Computed values

Al8 Ni1 Zr2 [#123], V$_{\mathrm{Al}}^{0}$ (site 2 of 3), supercell of 33 atoms | PBEsol | density of states within about 0.4 eV of the Fermi energy: 0.354 states/eV per atom